Computed values

r2SCAN meta-GGA run on ReN₂ (rhenium dinitride) (Fd-3m) finished: E_form = 0.1 eV per atom
r2SCAN+U run on scandium titanium iridium oxide (Sc₂Ti₃IrO₁₂) (P2) finished: shear modulus G = 88 GPa, Young's modulus E = 230 GPa
r2SCAN meta-GGA run on Co2Zr2TaN5 (Cm) finished: calculated direct gap Eg^dir = 0.68 eV
r2SCAN+rVV10 run on platinum zirconium selenide (Pt₂ZrSe₄) (P-3m1) finished: average volume per atom = 22 A^3/atom